Calculated properties

r²SCAN on HSE06 geometries gives the C<sub>O</sub>-C<sub>O</sub> associate in monoclinic ZrO<sub>2</sub> (charge +1, spin 1/2, on the O site with 3 Zr at a mean 2.09 Å and the O site with 3 Zr at a mean 2.09 Å, about C1 symmetry, nucleus: O with 4 Zr at 2.16 to 2.28 Å, 2.97 Å from the atom with the most spin) a nuclear quadrupole coupling constant of ¹⁷O of 0.49 MHz and an atomic spin population (Voronoi partitioning) of 0.024 electrons. r²SCAN on HSE06 geometries predicts that Ti<sub>Hf</sub> in ferroelectric orthorhombic HfO<sub>2</sub> (charge -1, spin 1/2, about C1 symmetry, nucleus: O with 1 Ti at 2.03 Å and 2 Hf at 2.10 Å, 2.03 Å from the atom with the most spin) (remark: the electron may be partly the host's own) has a nuclear quadrupole coupling constant of ¹⁷O of 1.79 MHz and an atomic spin population (Voronoi partitioning) of 0.010 electrons. r²SCAN on HSE06 geometries predicts that the N<sub>O</sub>-Ga<sub>Mg</sub> associate in MgO (charge -1, spin 1/2, about C4v symmetry, nucleus: O with 5 Mg at 1.97 to 2.08 Å, 2.49 Å from the atom with the most spin) (remark: this charge is never the stable one) has a nuclear quadrupole coupling constant of ¹⁷O of 0.58 MHz and an atomic spin population (Voronoi partitioning) of 0.109 electrons. r²SCAN on HSE06 geometries gives Ru<sub>i</sub> in alpha-Al<sub>2</sub>O<sub>3</sub> (charge +1, spin 1/2, about Ci symmetry, nucleus: O with 4 Al at 1.86 to 2.06 Å and 1 Ru at 2.23 Å, 2.23 Å from the atom with the most spin, mean of 2 alike) (remark: the sign means little, as η is near 1) a nuclear quadrupole coupling constant of ¹⁷O of 1.41 MHz. r²SCAN on HSE06 geometries predicts that the Fe<sub>Ga</sub>-F<sub>O</sub> associate in β-Ga<sub>2</sub>O<sub>3</sub> (charge +1, spin 5/2, on the O site with 3 Ga at a mean 1.91 Å and the Ga site with 6 O at a mean 2.00 Å, about C1 symmetry, nucleus: O with 2 Ga at 1.84 to 1.96 Å and 1 Fe at 1.93 Å, 1.93 Å from the atom with the most spin) has a nuclear quadrupole coupling constant of ¹⁷O of 4.21 MHz and an atomic spin population (Voronoi partitioning) of 0.169 electrons. r²SCAN on HSE06 geometries gives Ir on Zn's site in wurtzite ZnO in P63mc (charge +2, spin 1/2, about Cs symmetry, nucleus: O with 4 Zn at 1.94 to 1.98 Å, 3.93 Å from the atom with the most spin) (remark: sensitive to the k-mesh) a nuclear quadrupole coupling constant of ¹⁷O of 0.30 MHz and an atomic spin population (Voronoi partitioning) of 0.007 electrons. r²SCAN on HSE06 geometries gives Ca on Y's site next to F on O's site in cubic Y2O3 in Ia-3 (charge +1, spin 1/2, on the Y site with 6 O at a mean 2.28 Å, about C1 symmetry, nucleus: O with 4 Y at 2.24 to 2.34 Å, 2.84 Å from the atom with the most spin) (remark: the sign means little, as η is near 1) a nuclear quadrupole coupling constant of ¹⁷O of -1.39 MHz.